Task: estimate the optB88-vdW result for In4SbAs3 (space group #215).
Answer: InSb–InAs mixing energy (F-43m endmembers as reference) 16.27 meV per atom